According to DFT-PBEsol, NbCo₂SbS₂(100) (Pmn2₁, orthorhombic) (5.4 Å thick layer) has a surface formation energy of 0.8 J m-2. At the DFT-PBE level, ordered Mg₀.₇₅Zn₀.₂₅O(112̄0) (R3̄m, rhombohedral) (4.5 Å thick layer) shows a surface formation energy of 2.0 J m-2.